Calculated properties

ilmenite modification of SrCeO3, stress-free; HSE06 on r2SCAN+rVV10 geometries (remark: not checked against measurements; the ilmenite-type cell's phonons weren't tested); energy above the perovskite phase 96.2 meV per formula unit